DFT results

1. Ga6N5P (P3m1): LAK electronic density of states near the Fermi level (within about 0.4 eV) 0.031 states/eV per atom
2. Mg5S4Te (R-3m), (11-20) face, 7.5 Å thick: RPBE (remark: doubtful: it includes the strain energy of another functional's geometry) surface energy γ 0.55 J m⁻²